First-principles data

1. cyclo[CH(SiI3)CHCHCHCH]* → cyclo[CH(SiI2)CHCHCHCH]* + I* on Si-terminated C54-TiSi2(111): RPBE//rev-vdW-DF2 (remark: not checked against measurements) ΔE_r (each adsorbed species calculated separately) -0.75 eV
2. reaction dmap* → CH3N(CH3)CH2C(CH3)O* + H* on Ni(111), dmap: 1-dimethylamino-2-propoxide: optB88-vdW//rev-vdW-DF2 (remark: not checked against measurements) ΔE_r (each adsorbed species calculated separately) 0.25 eV
3. OH-terminated amorphous Al2O3 (7.2 OH nm⁻²), reaction O-H* + MoO2Cl2 → O-MoO2Cl* + HCl at a full inhibitor layer of HCOOH (bound by HCOOH + OH* → CHO2* + H2O; 4.5 per nm²), 1.11 nm² cell: ωB97M-V//r2SCAN+rVV10 (remark: not checked against measurements; one patch of a glass that a learned potential made; the slab has a lower form) energy of the adsorbed products relative to the separated reactants 0.34 eV, ΔE_rxn (separated reactants → separated products) 0.20 eV
4. the reaction Al(CH3)2* + MoOCl4* → Al(CH3)2Cl* + MoOCl3* on Mo(321): rev-vdW-DF2 (remark: this method puts whole depositions too far uphill) ΔE_r (each adsorbed species calculated separately) -0.97 eV
5. the reaction Si(CH3)(N(C(CH3)(NCH3))(CH3))* → SiN(C(CH3)(NCH3))(CH3)* + CH3* on Ir(111): r2SCAN+rVV10//rev-vdW-DF2 (remark: not checked against measurements) ΔE_r (each adsorbed species calculated separately) 0.72 eV
6. the reaction CH3N(C)CH2CH2NCH3* → CH3N(C)CH2CH2NCH2* + H* on Al/Ni-terminated NiAl(110): optB88-vdW//rev-vdW-DF2 (remark: not checked against measurements) ΔE_r (each adsorbed species calculated separately) 0.12 eV
7. surface reaction CHNH_ads → CH_ads + NH_ads on tetragonal MoSi2(112), Si termination: optB88-vdW//rev-vdW-DF2 (remark: not checked against measurements; the surface itself rearranges) ΔE_r (each adsorbed species calculated separately) -1.34 eV
8. clean Si(001)-(2×1) apart from the reaction site, reaction CH2CH(CH3)2* → H* + CH2C(CH3)2(g) (β-hydride elimination; the group's β H atom goes to a surface Si atom that is two bonds from its site) at the two atoms of one dimer (Si-CH2CH(CH3)2 and Si-H), 2.36 nm² cell: RPBE//r2SCAN+rVV10 (remark: not checked against measurements; a state with two lone dangling bonds may have a lower, spin-polarized form) ΔE to the non-interacting products (reaction energy) 1.03 eV, reaction energy ΔE before by-product desorption, products adsorbed 0.90 eV, ΔE_des of the gaseous product 0.13 eV
9. elementary step B2_ads → 2 B_ads at the Al-terminated Al3Ta(110) surface: RPBE//rev-vdW-DF2 (remark: not checked against measurements) ΔE_r (each adsorbed species calculated separately) 1.69 eV
10. reaction Ru(hfac)2(CO)2* → Ru(hfac)2(CO)* + CO* on Ru(0001), hfac: hexafluoroacetylacetonate: r2SCAN+rVV10//rev-vdW-DF2 (remark: this method puts whole depositions too far uphill) ΔE_r (each adsorbed species calculated separately) -1.77 eV
11. fluorosilicate glass (SiOF) with 7% F (modelled as Si36F8O68), reaction Si-O + HF → Si-F + H-O of one molecule with one Si-O bond, at one 1.62 Å bond picked as typical, with the attacked Si bonded to 4 O, and the leaving O to 2 Si at an angle of 142° to the bond: rev-vdW-DF2 on r2SCAN+rVV10 geometries (remark: the same calculation in r2SCAN+rVV10 missed its lab check on reaction energies; the glass is a bond-switching model) energy change on reaction, starting from the free gas and the gas-free glass (negative when favoured) 0.13 eV
12. α-cristobalite SiO2(101) with 4.9 single silanols per nm², reaction O-Mo(NtBu)2(NMe2)* → O-MoH(NtBu)2* + MeN=CH2 (β-hydride elimination; following O-H* + Mo(NtBu)2(NMe2)2 → O-Mo(NtBu)2(NMe2)* + HNMe2; the grafted Mo is bonded to one O of the surface), 1.63 nm² cell: r2SCAN+rVV10 (remark: not checked against measurements) ΔE to the non-interacting products (reaction energy) 2.35 eV, reaction energy to separated products at the most favorable site found 2.16 eV, reaction energy ΔE before by-product desorption, products adsorbed 1.70 eV, ΔE_des of the gaseous product 0.65 eV